DFT results

We ran HSE06 ΔSCF on r²SCAN geometries on a Ga atom (with a share of the trapped electrons; neighbours O at 1.90, 1.93 and 1.93 Å; nearest metal Ga at 2.66 Å; 1.64 Å from the defect) at an O vacancy (charge 0; the missing O was bonded to 3 Ga; nearest metals Ga at 1.5 Å, Ga at 1.6 Å, Ga at 2.4 Å, In at 3.4 Å and Ga at 3.4 Å) in indium gallium oxide (amorphous, 1 In per 1 Ga) (remark: not checked against measurements; a learned potential made the glass) and found that its gallium 2p core-level binding energy minus its mean value in the film without defects is -0.37 eV. When a Ga atom (neighbours O at 1.81, 1.84 and 1.85 Å; H at 1.61 Å; nearest metal Zn at 2.95 Å; 1.61 Å from the defect) at an O vacancy holding one H (charge +1; as H on metal; the missing O was bonded to 1 Ga and 3 Zn; nearest metals Zn at 1.9 Å, Ga at 2.0 Å, Zn at 2.0 Å, Zn at 2.4 Å and Zn at 3.1 Å) in gallium zinc oxide (amorphous, 1 Ga per 5 Zn) is calculated with r²SCAN ΔSCF (remark: not checked against measurements; a learned potential made the glass; without the cell's charged background, about 0.2 eV higher per unit of positive charge), the gallium 2p core-level binding energy minus its mean value in the film without defects is -0.51 eV.